Relaxed structures from a DFT study of Cl on Te's site at the Te core of the 30° Shockley partial in ZnTe (F-43m)

They can include metastable forms and reference structures, such as a clean host or a free molecule. Learned potentials proposed many of the starting structures, and made any amorphous part.

The defect in the dipole's cell (ClTe287Zn288, charge +3), relaxed in r2SCAN:
576
Lattice="23.1802 -21.2111 1.0321 21.8721 21.2111 -1.1864 0 0 17.2967" pbc="T T T"
Zn 14.39 10.99 -0.461
Zn 29.38 11.039 -0.515
Te 29.376 13.669 -0.466
Te 16.921 6.583 -0.401
Te 24.44 6.61 -0.352
Zn 19.423 7.47 -0.356
Zn 26.918 7.511 -0.409
Te 19.411 10.121 -0.384
Te 26.898 10.147 -0.424
Zn 21.909 11.012 -0.374
Te 14.422 13.656 -0.448
Zn 16.936 14.531 -0.365
Zn 24.424 14.556 -0.372
Zn 24.504 3.971 -0.272
Te 21.929 13.662 -0.346
Te 24.479 17.207 -0.291
Zn 19.519 18.09 -0.253
Te 27.227 -0.454 -0.065
Zn 22.205 0.436 -0.09
Zn 29.663 0.5 -0.082
Te 12.205 -0.594 0.026
Zn 19.907 -3.1 0.101
Zn 27.429 -3.104 0.14
Te 17.429 -3.993 0.183
Te 32.586 -3.914 0.271
Te 15.007 -7.526 0.39
Zn 32.568 -6.606 0.363
Zn 12.424 -3.166 0.417
Zn 9.995 -6.691 0.612
Zn 35.129 -3.142 0.65
Te 9.969 -4.067 0.704
Te 40.181 -4.021 0.749
Zn 5.099 -3.103 0.846
Te 42.849 -0.463 0.918
Te 35.37 -0.454 0.956
Te 5.252 -0.449 0.982
Zn 40.379 0.449 0.969
Zn 2.772 0.47 1.042
Te 40.559 3.093 1.183
Zn 5.516 3.994 1.272
Zn 35.691 4.091 1.336
Te 35.674 6.702 1.412
Zn 8.105 7.479 1.436
Zn 33.17 0.725 1.539
Te 10.687 3 1.548
Te 33.18 3.284 1.599
Zn 30.648 7.57 1.617
Te 30.645 10.193 1.632
Zn 13.17 3.941 1.709
Te 13.153 6.593 1.655
Te 28.185 6.642 1.748
Zn 15.661 7.47 1.748
Te 15.655 10.126 1.714
Zn 25.65 11.029 1.747
Zn 28.145 14.563 1.712
Zn 28.219 4.011 1.82
Te 20.692 6.601 1.815
Zn 23.183 7.491 1.81
Te 23.161 10.136 1.787
Zn 18.16 11.005 1.774
Te 18.186 13.66 1.798
Te 25.658 13.673 1.782
Zn 20.689 14.548 1.821
Te 18.267 3.07 1.863
Te 25.769 3.083 1.899
Zn 20.762 3.957 1.894
Te 20.751 17.201 1.901
Zn 23.253 18.11 1.885
Te 15.957 -0.468 2.085
Te 23.481 -0.454 2.086
Te 30.963 -0.441 2.107
Zn 11.12 0.398 2.139
Zn 18.45 0.433 2.051
Zn 25.951 0.446 2.075
Te 26.173 -18.1 2.277
Zn 21.189 -17.211 2.311
Te 21.168 -3.978 2.271
Te 28.731 -3.964 2.327
Zn 16.156 -3.106 2.328
Zn 23.656 -3.098 2.256
Te 21.25 -14.567 2.392
Te 28.757 -14.568 2.384
Zn 23.752 -13.677 2.367
Te 23.773 -11.027 2.392
Zn 18.782 -10.148 2.439
Zn 26.276 -10.149 2.402
Te 18.751 -7.507 2.419
Te 26.268 -7.494 2.371
Zn 21.242 -6.625 2.361
Zn 28.773 -6.63 2.417
Zn 31.243 -3.118 2.38
Zn 16.306 -13.657 2.486
Te 31.303 -11.063 2.478
Te 16.288 -11.027 2.528
Te 33.829 -7.505 2.549
Te 13.7 -4.033 2.538
Zn 33.809 -10.182 2.593
Zn 13.746 -6.667 2.562
Zn 11.273 -10.167 2.694
Te 11.26 -7.538 2.749
Zn 36.351 -6.671 2.74
Te 36.406 -3.999 2.815
Zn 8.782 -3.106 2.906
Zn 38.943 -3.131 2.915
Te 6.301 -4.006 2.99
Te 8.841 -0.472 3.14
Te 39.111 -0.468 3.115
Zn 36.676 0.501 3.141
Zn 44.103 0.453 3.092
Te 1.531 -0.445 3.198
Zn 6.422 0.525 3.165
Te 6.766 3.138 3.443
Zn 39.358 4.012 3.361
Te 36.853 3.123 3.471
Zn 9.331 3.99 3.584
Te 9.345 6.635 3.633
Zn 34.424 7.565 3.596
Te 11.885 10.142 3.747
Zn 31.883 4.119 3.781
Te 31.919 6.724 3.762
Zn 11.87 7.475 3.792
Zn 29.386 11.054 3.808
Te 14.505 3.074 3.908
Te 16.934 6.606 3.928
Zn 26.923 7.517 3.915
Te 19.416 10.133 3.942
Te 26.905 10.155 3.901
Zn 14.396 11.005 3.867
Te 14.426 13.668 3.879
Te 29.388 13.688 3.856
Te 29.482 3.119 3.988
Zn 17.005 3.964 4.008
Te 24.446 6.615 3.974
Zn 19.435 7.486 3.971
Zn 21.913 11.02 3.951
Te 21.93 13.669 3.98
Zn 16.94 14.537 3.962
Zn 24.423 14.565 3.954
Te 24.473 17.214 4.037
Te 22.035 3.077 4.071
Zn 24.511 3.974 4.053
Zn 19.52 18.093 4.074
Te 19.733 -0.454 4.229
Zn 22.214 0.438 4.227
Zn 29.661 0.5 4.243
Te 27.224 -0.454 4.259
Zn 14.804 0.466 4.272
Zn 24.92 -17.205 4.443
Te 24.933 -3.974 4.434
Zn 19.901 -3.096 4.419
Te 12.368 -0.482 4.416
Te 22.414 -18.11 4.462
Te 24.997 -14.558 4.523
Zn 27.506 -13.677 4.546
Te 22.499 -7.5 4.527
Zn 24.997 -6.626 4.524
Te 17.42 -3.987 4.489
Zn 27.429 -3.104 4.464
Te 17.52 -14.562 4.635
Zn 20.02 -13.676 4.564
Te 20.025 -11.032 4.595
Te 27.537 -11.022 4.568
Zn 30.049 -10.156 4.627
Zn 22.523 -10.149 4.555
Te 30.058 -7.486 4.594
Zn 17.491 -6.631 4.58
Te 32.588 -3.911 4.595
Zn 15.036 -10.163 4.703
Te 15.01 -7.53 4.707
Zn 32.569 -6.604 4.686
Zn 12.447 -3.109 4.691
Te 12.536 -11.023 4.833
Zn 10.011 -6.667 4.931
Te 10.002 -4.033 5.022
Zn 35.131 -3.141 4.974
Te 40.183 -4.016 5.075
Zn 5.089 -3.085 5.167
Te 42.851 -0.46 5.246
Te 35.373 -0.453 5.281
Te 5.223 -0.43 5.321
Zn 40.381 0.449 5.293
Zn 10.092 0.447 5.395
Zn 2.751 0.473 5.387
Te 40.56 3.094 5.507
Zn 5.487 4.014 5.596
Zn 35.693 4.091 5.661
Te 35.676 6.702 5.736
Te 10.559 3.059 5.757
Zn 8.081 7.526 5.779
Zn 33.172 0.725 5.864
Te 33.182 3.285 5.924
Zn 30.649 7.572 5.939
Zn 13.128 3.878 5.998
Te 13.124 6.554 5.974
Te 15.646 10.113 6.039
Te 30.646 10.195 5.954
Zn 28.149 14.574 6.031
Zn 28.219 4.011 6.145
Te 20.7 6.609 6.141
Te 28.185 6.643 6.073
Zn 15.635 7.451 6.071
Zn 23.189 7.497 6.135
Te 23.166 10.141 6.111
Zn 18.152 10.998 6.1
Zn 25.654 11.034 6.07
Te 18.183 13.655 6.124
Te 25.663 13.679 6.104
Zn 20.686 14.546 6.148
Te 18.287 3.075 6.19
Te 25.77 3.083 6.226
Zn 20.774 3.966 6.221
Te 20.748 17.199 6.228
Zn 23.249 18.109 6.215
Te 16.052 -0.469 6.432
Te 23.474 -0.453 6.414
Te 30.964 -0.441 6.431
Zn 18.515 0.438 6.391
Zn 25.948 0.445 6.4
Te 26.152 -18.093 6.604
Zn 21.189 -17.21 6.637
Te 21.164 -3.976 6.591
Zn 16.163 -3.115 6.649
Zn 23.653 -3.097 6.579
Te 21.253 -14.567 6.716
Te 28.746 -14.551 6.718
Zn 23.755 -13.676 6.692
Te 23.775 -11.027 6.716
Zn 26.279 -10.15 6.728
Te 18.747 -7.504 6.741
Te 26.269 -7.494 6.695
Zn 21.239 -6.624 6.685
Zn 28.775 -6.631 6.742
Te 28.732 -3.965 6.652
Zn 31.243 -3.117 6.704
Zn 16.306 -13.651 6.813
Te 31.296 -11.028 6.812
Zn 18.782 -10.146 6.762
Te 13.704 -4.026 6.835
Te 16.286 -11.019 6.857
Zn 33.809 -10.17 6.923
Te 33.83 -7.495 6.876
Zn 13.757 -6.656 6.872
Zn 11.275 -10.166 7.012
Te 11.269 -7.538 7.063
Zn 36.353 -6.666 7.068
Te 36.407 -3.995 7.141
Zn 8.797 -3.113 7.213
Zn 38.945 -3.129 7.242
Te 6.308 -3.994 7.307
Te 39.115 -0.466 7.442
Zn 44.1 0.454 7.426
Te 8.882 -0.474 7.494
Te 1.524 -0.446 7.542
Zn 6.438 0.481 7.509
Zn 36.679 0.501 7.467
Zn 39.361 4.011 7.686
Te 6.732 3.115 7.76
Te 36.855 3.123 7.796
Zn 9.268 3.982 7.869
Zn 34.425 7.567 7.919
Te 9.332 6.63 7.951
Zn 31.883 4.121 8.105
Te 31.92 6.727 8.086
Zn 11.861 7.461 8.111
Te 11.882 10.131 8.071
Zn 29.383 11.048 8.13
Te 14.479 3.051 8.209
Te 16.924 6.594 8.247
Zn 26.922 7.516 8.24
Te 26.902 10.153 8.225
Zn 14.392 10.998 8.192
Te 14.424 13.662 8.204
Te 29.384 13.68 8.174
Te 29.483 3.12 8.313
Zn 16.983 3.949 8.316
Te 24.445 6.614 8.3
Zn 19.426 7.478 8.292
Te 19.413 10.127 8.266
Zn 21.91 11.016 8.275
Te 21.931 13.666 8.304
Zn 16.938 14.534 8.287
Zn 24.426 14.562 8.278
Te 22.035 3.076 8.4
Zn 24.51 3.974 8.38
Te 24.48 17.211 8.36
Zn 19.52 18.092 8.401
Zn 14.782 0.446 8.546
Te 19.74 -0.456 8.585
Te 27.225 -0.455 8.583
Zn 22.219 0.437 8.567
Zn 29.662 0.5 8.566
Zn 19.908 -3.098 8.747
Te 22.411 -18.109 8.791
Zn 24.916 -17.202 8.775
Te 22.5 -7.501 8.85
Zn 24.999 -6.628 8.848
Te 17.427 -3.993 8.813
Te 24.932 -3.975 8.757
Zn 27.429 -3.106 8.789
Te 12.433 -0.608 8.751
Te 24.994 -14.557 8.853
Zn 20.023 -13.676 8.889
Zn 27.501 -13.673 8.882
Te 20.026 -11.032 8.918
Te 27.535 -11.019 8.899
Zn 22.525 -10.151 8.88
Te 30.057 -7.48 8.925
Zn 17.491 -6.637 8.907
Te 32.587 -3.909 8.921
Te 17.523 -14.563 8.958
Zn 15.031 -10.145 9.031
Zn 30.045 -10.147 8.968
Te 14.999 -7.507 9.04
Zn 32.568 -6.601 9.015
Zn 12.47 -3.166 9.036
Te 12.536 -11.021 9.155
Zn 10.007 -6.693 9.242
Te 10.013 -4.065 9.326
Zn 35.13 -3.14 9.299
Te 40.183 -4.018 9.401
Zn 5.098 -3.09 9.492
Te 35.371 -0.452 9.604
Te 42.854 -0.462 9.58
Zn 40.383 0.449 9.623
Zn 10.276 0.485 9.637
Te 5.24 -0.438 9.674
Zn 2.768 0.469 9.72
Te 40.561 3.094 9.834
Zn 5.494 4 9.93
Te 10.561 3.083 10.034
Zn 35.692 4.092 9.985
Te 35.675 6.704 10.061
Zn 8.086 7.502 10.115
Zn 33.171 0.726 10.187
Te 33.181 3.285 10.248
Zn 13.118 3.872 10.3
Te 13.126 6.544 10.296
Zn 30.649 7.573 10.264
Te 30.647 10.197 10.278
Te 28.186 6.644 10.397
Zn 15.635 7.442 10.394
Te 15.645 10.104 10.363
Te 23.162 10.136 10.435
Zn 18.15 10.992 10.425
Zn 25.651 11.031 10.395
Te 18.183 13.65 10.449
Te 25.667 13.676 10.428
Zn 28.156 14.566 10.355
Te 18.26 3.059 10.508
Zn 20.755 3.954 10.544
Zn 28.221 4.012 10.47
Te 20.687 6.598 10.464
Zn 23.179 7.49 10.459
Zn 20.686 14.543 10.472
Zn 23.256 18.105 10.538
Te 25.772 3.083 10.551
Te 20.754 17.197 10.552
Te 23.484 -0.455 10.744
Zn 18.471 0.426 10.731
Zn 25.955 0.445 10.726
Te 15.989 -0.494 10.76
Te 30.963 -0.441 10.755
Te 26.156 -18.097 10.933
Te 21.167 -3.98 10.919
Zn 23.656 -3.1 10.904
Zn 21.191 -17.211 10.966
Te 21.253 -14.567 11.043
Te 28.748 -14.564 11.047
Zn 23.755 -13.678 11.023
Te 23.775 -11.028 11.044
Te 26.268 -7.496 11.022
Zn 21.242 -6.627 11.009
Te 28.731 -3.966 10.978
Zn 16.189 -3.127 10.974
Zn 31.242 -3.117 11.03
Zn 16.306 -13.653 11.133
Te 31.297 -11.046 11.143
Zn 26.278 -10.151 11.059
Zn 18.783 -10.149 11.086
Te 18.749 -7.507 11.065
Zn 28.774 -6.632 11.074
Te 16.286 -11.022 11.175
Zn 33.808 -10.179 11.247
Te 33.828 -7.502 11.201
Zn 13.75 -6.654 11.225
Te 13.716 -4.009 11.201
Zn 11.277 -10.172 11.337
Te 11.269 -7.543 11.383
Zn 36.35 -6.67 11.392
Te 36.405 -3.999 11.465
Zn 8.821 -3.146 11.509
Te 6.326 -4 11.626
Zn 38.942 -3.132 11.566
Te 9.002 -0.495 11.703
Te 39.109 -0.469 11.765
Zn 6.538 0.464 11.828
Zn 36.675 0.501 11.79
Zn 44.113 0.451 11.758
Te 1.543 -0.451 11.876
Zn 39.358 4.011 12.01
Te 6.768 3.099 12.085
Te 36.853 3.123 12.12
Zn 9.313 3.936 12.214
Zn 34.423 7.566 12.245
Te 9.348 6.59 12.285
Zn 31.884 4.12 12.429
Te 31.919 6.726 12.41
Zn 11.865 7.451 12.434
Te 11.881 10.121 12.394
Te 14.415 2.958 12.532
Te 26.907 10.157 12.548
Zn 14.391 10.993 12.514
Zn 29.39 11.058 12.455
Te 14.423 13.657 12.527
Te 29.401 13.694 12.501
Te 29.483 3.12 12.637
Zn 16.938 3.89 12.638
Te 16.9 6.548 12.57
Te 24.444 6.614 12.622
Zn 19.404 7.453 12.616
Zn 26.922 7.518 12.563
Te 19.403 10.108 12.589
Zn 21.901 11.005 12.599
Te 21.929 13.658 12.627
Zn 16.936 14.531 12.61
Zn 24.424 14.556 12.601
Te 22.03 3.074 12.72
Zn 24.507 3.973 12.702
Te 24.489 17.207 12.683
Zn 19.518 18.088 12.722
Te 19.735 -0.462 12.904
Te 27.228 -0.454 12.91
Zn 14.74 0.359 12.91
Zn 22.216 0.436 12.887
Zn 29.664 0.5 12.892
Te 22.419 -18.112 13.118
Zn 24.927 -17.21 13.107
Te 17.428 -3.997 13.148
Te 24.933 -3.975 13.083
Zn 19.91 -3.103 13.073
Zn 27.429 -3.104 13.114
Te 24.998 -14.563 13.182
Zn 20.019 -13.676 13.213
Zn 27.509 -13.686 13.214
Te 20.024 -11.032 13.243
Te 27.537 -11.03 13.227
Zn 22.522 -10.15 13.205
Te 22.499 -7.501 13.175
Zn 17.496 -6.642 13.232
Zn 24.997 -6.627 13.173
Te 32.586 -3.914 13.245
Te 17.52 -14.563 13.281
Zn 30.051 -10.168 13.301
Te 30.058 -7.495 13.252
Zn 32.567 -6.607 13.339
Cl 12.499 -0.722 13.311
Zn 15.034 -10.164 13.352
Te 15.009 -7.528 13.364
Zn 12.504 -3.191 13.392
Te 12.534 -11.021 13.484
Zn 10.033 -6.681 13.565
Te 10.037 -4.039 13.642
Zn 35.128 -3.143 13.623
Te 40.181 -4.022 13.723
Zn 5.113 -3.105 13.813
Te 35.37 -0.454 13.928
Te 42.845 -0.465 13.897
Zn 10.231 0.36 13.87
Zn 40.376 0.449 13.943
Te 5.313 -0.455 13.989
Zn 2.816 0.459 14.045
Te 40.559 3.093 14.156
Zn 5.53 3.977 14.261
Zn 35.691 4.092 14.309
Te 10.63 2.951 14.352
Te 35.674 6.703 14.386
Zn 33.171 0.726 14.513
Zn 8.113 7.455 14.463
Te 33.181 3.285 14.572
Te 13.126 6.532 14.617
Zn 30.648 7.572 14.587
Te 30.644 10.195 14.603
Zn 13.16 3.864 14.658
Te 28.184 6.643 14.721
Zn 15.636 7.435 14.717
Te 15.644 10.098 14.684
Zn 18.149 10.988 14.747
Zn 25.649 11.026 14.718
Zn 28.152 14.555 14.683
Te 18.253 3.06 14.83
Zn 28.219 4.011 14.793
Te 20.685 6.595 14.785
Zn 23.177 7.487 14.78
Te 23.159 10.132 14.758
Te 18.181 13.647 14.771
Te 25.662 13.67 14.751
Zn 20.685 14.54 14.794
Te 25.769 3.082 14.873
Zn 20.75 3.952 14.863
Te 20.752 17.194 14.873
Zn 23.255 18.101 14.857
Zn 18.456 0.428 15.037
Zn 25.951 0.446 15.05
Te 15.974 -0.498 15.087
Te 23.479 -0.455 15.066
Te 30.964 -0.442 15.08
Te 21.167 -3.98 15.245
Zn 23.656 -3.099 15.228
Te 26.184 -18.107 15.259
Zn 21.189 -17.212 15.287
Zn 23.751 -13.677 15.343
Te 26.268 -7.495 15.344
Zn 21.241 -6.627 15.334
Te 28.731 -3.966 15.301
Zn 16.177 -3.139 15.313
Te 21.25 -14.568 15.365
Te 28.763 -14.584 15.376
Te 23.772 -11.028 15.366
Zn 26.275 -10.15 15.379
Zn 18.782 -10.148 15.411
Te 18.749 -7.506 15.394
Zn 28.773 -6.631 15.393
Zn 31.242 -3.119 15.354
Zn 16.305 -13.656 15.459
Te 31.305 -11.082 15.473
Te 16.286 -11.025 15.502
Te 33.827 -7.509 15.524
Zn 13.75 -6.676 15.534
Te 13.717 -4.038 15.543
Zn 33.806 -10.187 15.571
Zn 11.273 -10.165 15.664
Te 11.26 -7.535 15.721
Zn 36.348 -6.673 15.714
Te 36.404 -4.001 15.788
Zn 8.806 -3.157 15.829
Zn 38.941 -3.133 15.888
Te 6.315 -4.015 15.958
Te 9.072 -0.564 16.009
Te 39.108 -0.469 16.088
Zn 36.674 0.5 16.114
Zn 44.104 0.453 16.065
Te 1.532 -0.454 16.171
Zn 6.575 0.442 16.178
Zn 39.357 4.009 16.333
Te 6.805 3.069 16.423
Te 36.852 3.122 16.444
Zn 9.388 3.784 16.574
Te 9.378 6.492 16.619
Zn 34.422 7.568 16.569
Te 31.918 6.727 16.734
Te 11.88 10.113 16.716
Zn 31.883 4.121 16.753
Zn 11.866 7.44 16.761
Te 14.461 3.04 16.882
Te 22.026 3.074 17.041
Te 29.482 3.12 16.96
Zn 16.973 3.933 16.973
Te 19.724 -0.459 17.214
Zn 14.666 0.416 17.19
Te 22.419 -18.111 17.437
Zn 24.928 -17.21 17.419
Te 24.933 -3.975 17.406
Te 24.995 -14.563 17.498
Zn 20.019 -13.676 17.536
Zn 27.503 -13.68 17.523
Te 27.536 -11.026 17.543
Zn 22.521 -10.15 17.528
Te 22.5 -7.501 17.499
Zn 24.997 -6.627 17.496
Te 17.52 -14.565 17.606
Te 20.024 -11.033 17.567
Zn 30.049 -10.159 17.608
Te 30.057 -7.49 17.57
Zn 17.492 -6.638 17.56
Zn 15.033 -10.16 17.678
Te 12.533 -11.019 17.807
